r2SCAN on HSE06 geometries predicts that the Sc-vacancy pair (Sc$_{\mathrm{Si}}$–v$_{\mathrm{C}}$) in 4H-SiC (4H polytype, charge 0, spin 1/2, on the hexagonal site of C and the quasi-cubic site of Si, about Cs symmetry, nucleus: Si with 3 C at 1.86 to 1.88 Å, with the most spin) (remark: the isotropic part lacks core polarization) has an isotropic hyperfine constant a(²⁹Si) of -248 MHz and a ²⁹Si dipolar hyperfine coupling T (A∥ = a$_{iso}$ + 2T) of -42.0 MHz.
r2SCAN+rVV10 predicts that the band of the bend of NH bonded to three Hf (the higher in wavenumber of 2 such; one mode per cell) at the reacting site after the step N-H* + HfCl4 → N-HfCl3* + HCl on aminated monoclinic HfO$_{2}$(001) with 3.8 bridging NH$_{2}$ and 3.8 bridging OH per nm² (1.1 nm² cell) (remark: not checked against measurements; the product may have lower forms) has an IR intensity per cell with the field normal to the surface of 42 km/mol.
r2SCAN with HSE06 band edges gives a P interstitial defect (P$_{\mathrm{i}}$) in ZrSiO$_{4}$ in I4$_{1}$/amd, no. 141 (in the growth that favours it most, with chemical potentials relative to the elements of 0 eV for P) (remark: a lower state may be missing; the guest may have taken a host atom's site; an unsure finite-size correction; not checked against measurements) a formation energy (charge +5, Fermi level at VBM) of -9.89 eV.
r2SCAN ΔSCF gives an O atom (neighbours Ga at 1.83 Å (which has 5 O), In at 2.07 Å (5 O), In at 2.13 Å (6 O)) in amorphous In-Ga-Zn-O (In:Ga:Zn = 3:2:1) (defect-free, quenched sample 7) (remark: not checked against measurements; a learned potential made the glass) an O 1s binding energy relative to the average for oxygen in the defect-free film of 0.15 eV.
rev-vdW-DF2 gives a Ta adatom on bare RuAl(110) a nearest-neighbor Ru distance at the lowest-energy site of 2.31 Å, a height h at the preferred adsorption site, above the top atom of the clean surface of 1.75 Å, an atoms-in-molecules (AIM) charge at the lowest-energy site of 0.30 e and an abs(μ$_{spin}$) on the adatom (Hirshfeld, lowest site) of 0.00 μB.
PBEsol on rescaled r2SCAN geometries gives a free-standing [001] nanowire (d = 0.84 nm) of RhSi in Pnma, no. 62 (26 atoms per repeat, as Rh13Si13) (remark: not checked against measurements; partly reconstructed from the ideal cut) a per-atom excess energy E$_{exc}$ vs. bulk (0 K) of 0.932 eV/atom and an excess energy normalized by the nominal surface area at 0 K of 2.32 J/m².
LAK on r2SCAN geometries predicts that a Zn atom (bonded to 4 O at 1.88 to 2.06 Å) in amorphous Ga-Zn oxide (Ga:Zn = 1:1) (defect-free, quenched sample 8) (remark: such values missed their lab check; a learned potential made the glass; the sign means little, as η is near 1) has a QCC C_Q for Zn-67 of 28.9 MHz.
PBE0-D3(BJ)//ωB97X-D3(BJ) gives the gas-phase dissociation Hf(NMe2)3(OSiH3) → Hf(NMe2)2(OSiH3) + NMe2 (remark: not checked against measurements) a bond dissociation energy (BDE) at 0 K of 3.94 eV.